Computed values

[r2SCAN with HSE06 band edges] Al3Pt on an amorphous ZrO2 substrate (remark: a learned potential made the glass; doubtful): hole injection barrier = 4.26 eV
[r2SCAN with HSE06 band edges] CoGa on an amorphous ZrO2 substrate (remark: a learned potential made the glass; doubtful): hole injection barrier = 3.92 eV